According to full matrix elements in PBEsol, on HSE06's bands, uzonite (As4S5) has a μ_h from full matrix elements of 6 cm²/(V s). According to full matrix elements in PBEsol, on HSE06's bands, SnGeO3 in R-3 (carriers: holes) has a μ_h from full matrix elements of 91 cm²/(V s). At the full matrix elements in PBEsol, on HSE06's bands level, beta-GaS in P63/mmc, #194 shows a μ_h from full matrix elements of 57 cm²/(V s). At the full matrix elements in PBEsol, on HSE06's bands level, cubic AuGaZr in F-43m, #216 (carriers: holes) shows a μ_h from full matrix elements of 66 cm²/(V s). At the full matrix elements in PBEsol, on HSE06's bands level, BeTe in F-43m (carriers: holes) shows a μ_h from full matrix elements of 520 cm²/(V s). At the full matrix elements in PBEsol, on HSE06's bands level, trigonal As2Ga2SeSi2Te in P3m1, #156 (carriers: holes) shows a μ_h from full matrix elements of 170 cm²/(V s). At the full matrix elements in PBEsol, on HSE06's bands level, trigonal Al3GeLiSb2 in P3m1, #156 (carriers: holes) shows a μ_h from full matrix elements of 620 cm²/(V s). According to full matrix elements in PBEsol, on HSE06's bands, orthorhombic BeSb2Si in Pna21, #33 has a μ_h from full matrix elements of 3300 cm²/(V s). According to full matrix elements in PBEsol, on HSE06's bands, trigonal C2GeSi in P3m1, #156 (carriers: holes) has a μ_h from full matrix elements of 220 cm²/(V s). At the full matrix elements in PBEsol, on HSE06's bands level, α-GeS shows a μ_h from full matrix elements of 16 cm²/(V s). According to full matrix elements in PBEsol, on HSE06's bands, ZnGa2SiSb4 in I-42m (carriers: both) has a μ_h from full matrix elements of 1300 cm²/(V s). According to full matrix elements in PBEsol, on HSE06's bands, 3R-MoS2 in R3m (carriers: holes) has a μ_h from full matrix elements of 450 cm²/(V s). At the full matrix elements in PBEsol, on HSE06's bands level, WTeSe in P-6m2 (carriers: holes) shows a μ_h from full matrix elements of 980 cm²/(V s). At the full matrix elements in PBEsol, on HSE06's bands level, orthorhombic AlO4V in Cmcm, #63 (carriers: holes) shows a μ_h from full matrix elements of 25 cm²/(V s). At the full matrix elements in PBEsol, on HSE06's bands level, trigonal BSSe2W in P3m1, #156 (carriers: holes) shows a μ_h from full matrix elements of 470 cm²/(V s). According to full matrix elements in PBEsol, on HSE06's bands, αII-O5PV (carriers: holes) has a μ_h from full matrix elements of 1 cm²/(V s). According to full matrix elements in PBEsol, on HSE06's bands, cinnabar-type HgSe has a μ_h from full matrix elements of 8 cm²/(V s). At the full matrix elements in PBEsol, on HSE06's bands level, wurtzite GaN in P63mc (carriers: holes) shows a μ_h from full matrix elements of 61 cm²/(V s). At the full matrix elements in PBEsol, on HSE06's bands level, monoclinic Be5STe4 in Cc, #9 shows a μ_h from full matrix elements of 510 cm²/(V s). According to full matrix elements in PBEsol, on HSE06's bands, WSeS in P-3m1 has a μ_h from full matrix elements of 360 cm²/(V s). According to full matrix elements in PBEsol, on HSE06's bands, tetragonal BeCdS2 in I-42d, #122 (carriers: holes) has a μ_h from full matrix elements of 36 cm²/(V s). At the full matrix elements in PBEsol, on HSE06's bands level, ZnBe3Se4 in P3m1 (carriers: holes) shows a μ_h from full matrix elements of 98 cm²/(V s). According to full matrix elements in PBEsol, on HSE06's bands, columbite O2Ti (carriers: both) (remark: not converged) has a μ_h from full matrix elements of 46 cm²/(V s). At the full matrix elements in PBEsol, on HSE06's bands level, trigonal As2Ga4Se3Si2Te in P3m1, #156 (carriers: holes) shows a μ_h from full matrix elements of 190 cm²/(V s). According to full matrix elements in PBEsol, on HSE06's bands, orthorhombic O5Sc2Ti in Cmcm, #63 (carriers: holes) has a μ_h from full matrix elements of 18 cm²/(V s). According to full matrix elements in PBEsol, on HSE06's bands, cubic InLiRhTa in F-43m, #216 (carriers: holes) has a μ_h from full matrix elements of 260 cm²/(V s). According to full matrix elements in PBEsol, on HSE06's bands, rhombohedral BC2N in R3m, #160 (carriers: holes) has a μ_h from full matrix elements of 1500 cm²/(V s). At the full matrix elements in PBEsol, on HSE06's bands level, monoclinic AgAs2GaP2Si2 in C2, #5 (carriers: holes) shows a μ_h from full matrix elements of 180 cm²/(V s).